{"formula": "monoclinic MgZnAl2GeTe3", "sg": "#7", "case": "carriers: holes", "xc": "HSE06 with spin-orbit coupling where it matters, averaged at 300 K, over all directions", "HSE06 mean hole effective mass mh* [m₀]": 0.39}
{"formula": "tetragonal SrBe2P2", "sg": "#139", "xc": "HSE06 with spin-orbit coupling where it matters, averaged at 300 K, over all directions", "HSE06 mean hole effective mass mh* [m₀]": 0.42}
{"formula": "Ag4HgGe2S7", "sg": "Cc", "xc": "HSE06 with spin-orbit coupling where it matters, averaged at 300 K, over all directions", "HSE06 mean hole effective mass mh* [m₀]": 1.74}
{"formula": "orthorhombic GaAlN2", "sg": "#33", "xc": "HSE06 with spin-orbit coupling where it matters, averaged at 300 K, over all directions", "HSE06 mean hole effective mass mh* [m₀]": 1.18}
{"formula": "monoclinic Cu2BeSiTeSe3", "sg": "#7", "case": "carriers: holes", "xc": "HSE06 with spin-orbit coupling where it matters, averaged at 300 K, over all directions", "HSE06 mean hole effective mass mh* [m₀]": 0.48}
{"formula": "monoclinic AgGe(NH3)I3", "sg": "#9", "case": "carriers: holes", "xc": "HSE06 with spin-orbit coupling where it matters, averaged at 300 K, over all directions", "HSE06 mean hole effective mass mh* [m₀]": 0.50}
{"formula": "tetragonal AgMg2AlTe4", "sg": "#121", "xc": "HSE06 with spin-orbit coupling where it matters, averaged at 300 K, over all directions", "HSE06 mean hole effective mass mh* [m₀]": 0.83}
{"formula": "Cu4ZrTe4", "sg": "I-42m", "xc": "HSE06 with spin-orbit coupling where it matters, averaged at 300 K", "HSE06 mean hole effective mass mh* [m₀]": 1.07}
{"formula": "monoclinic AgZn2AlSe3S", "sg": "#8", "case": "carriers: holes", "xc": "HSE06 with spin-orbit coupling where it matters, averaged at 300 K, over all directions", "HSE06 mean hole effective mass mh* [m₀]": 0.85}
{"formula": "orthorhombic CaAg2Sn2Cl8", "sg": "#34", "case": "carriers: holes", "xc": "HSE06 with spin-orbit coupling where it matters, averaged at 300 K, over all directions", "HSE06 mean hole effective mass mh* [m₀]": 0.60}
{"formula": "Cu2Ga2Si3P4S4", "sg": "P-4", "case": "carriers: holes", "xc": "HSE06 with spin-orbit coupling where it matters, averaged at 300 K, over all directions", "HSE06 mean hole effective mass mh* [m₀]": 0.65}
{"formula": "monoclinic Ag2CdGeTeSe3", "sg": "#8", "xc": "HSE06 with spin-orbit coupling where it matters, averaged at 300 K, over all directions", "HSE06 mean hole effective mass mh* [m₀]": 0.42}
{"formula": "tetragonal BaCdTe2", "sg": "#140", "xc": "HSE06 with spin-orbit coupling where it matters, averaged at 300 K, over all directions", "HSE06 mean hole effective mass mh* [m₀]": 0.53}
{"formula": "NH4TlGe2Cl6", "sg": "Pc", "case": "carriers: holes", "xc": "HSE06 with spin-orbit coupling where it matters, averaged at 300 K, over all directions", "HSE06 mean hole effective mass mh* [m₀]": 0.61}
{"formula": "RaAgAuGeS4", "sg": "P21212", "xc": "HSE06 with spin-orbit coupling where it matters, averaged at 300 K, over all directions", "HSE06 mean hole effective mass mh* [m₀]": 0.95}
{"formula": "Be2SeS", "sg": "R3m", "xc": "HSE06 with spin-orbit coupling where it matters, averaged at 300 K, over all directions", "HSE06 mean hole effective mass mh* [m₀]": 0.48}